Simulation summary

Task: estimate the r2SCAN+U result for Co15F16LiO24Te8 (space group #1).
Answer: bulk modulus B 78 GPa

Task: estimate the DFT-r2SCAN result for HgNbReTi (space group #129).
Answer: bulk modulus B 143 GPa